Q: What does mBEEF give for tetragonal NiPdSi in P4/nmm?
A: The density of states within about 0.4 eV of the Fermi level is 0.172 states/eV per atom.

Q: What does hybrid DFT (HSE06) give for trigonal Hf2O in P-3m1?
A: The calculated band gap is 0.00 eV.

Q: What does DFT (r2SCAN) give for tetragonal TiNbBi in P4/nmm?
A: The volume is 19.7 Å³ per atom.

Q: What does PET-MAD-S 1.6 (machine-learned potential) give for tetragonal LaCuAuGe2 in I-4m2?
A: The volume is 19.4 Å³ per atom.

Q: What does PBEsol+DMFT give for hexagonal TaRuSi in P-6m2?
A: The largest lasting moment of a d shell in the paramagnet is 0.077 μB, the largest instantaneous moment of a d shell is 1.465 μB and the mass enhancement of the quasiparticles is 1.052.

Q: What does WC give for tetragonal MnCu4ZnGa2 in P4/mmm?
A: The density of states within about 0.4 eV of the Fermi level is 0.369 states/eV per atom, the spin polarisation near the Fermi level is -11.14 % and the largest spin moment on one atom is 3.126 μB.

Task: estimate the DFT (r2SCAN) result for MgAg2SnTe4 in P-42m.
Answer: volume 33.5 Å³ per atom

Q: What does DSH give for tetragonal Sr4SbBiO in I4mm?
A: The calculated band gap is 1.65 eV.

Task: estimate the r²SCAN+D3(BJ) result for Ge2BiAsSe2 in P21/m (2 + 2 superlattice).
Answer: volume 27.2 Å³ per atom

Task: estimate the EAM (force field) result for Zr2TaAu in P4/mmm.
Answer: shear modulus (Hill average) 32.05 GPa, Young's modulus (Hill average) 88.79 GPa, elastic constant C11 156.4 GPa, elastic constant C12 109.7 GPa, elastic constant C13 122.4 GPa and elastic constant C33 138.8 GPa

Q: What does DFT (PBEsol) give for hexagonal YPtNiIn in P63mc?
A: The calculated band gap is 0.00 eV.

Task: estimate the DFT-LDA result for tetragonal MnIr2Co in P4/mmm.
Answer: density of states within about 0.4 eV of the Fermi level 1.126 states/eV per atom, spin polarisation near the Fermi level 34.47 %, largest spin moment on one atom 2.137 μB, magnetocrystalline anisotropy (positive for an easy axis) -0.637 meV/atom, magnetocrystalline anisotropy per volume (positive for an easy axis) -8.209 MJ/m³ and orbital moment of the most magnetic element 0.049 μB

Task: estimate the PET-OMAD-S (machine-learned potential) result for NbVRe2B4 in Amm2.
Answer: shear modulus (Hill average) 162.8 GPa, Young's modulus (Hill average) 410.6 GPa, highest zone-centre vibration of the computed cell 795.6 cm⁻¹, Poisson's ratio (Hill average) 0.261, longitudinal speed of sound in a polycrystal 6.555 km/s and transverse speed of sound in a polycrystal 3.727 km/s

Task: estimate the DFT (PBEsol) result for TaRh in Pmma.
Answer: density of states within about 0.4 eV of the Fermi level 0.912 states/eV per atom

Task: estimate the DFT (PBEsol) result for Cu2SnBi in P-6m2.
Answer: formation energy 0.01 eV per atom

Q: What does vdW-DF-C09 give for orthorhombic MgCdHg2Se4 in Pmm2 (remark: doubtful: the gap is so narrow that the bands may be inverted)?
A: The hole mass (harmonic mean over directions) is 0.083 m_e.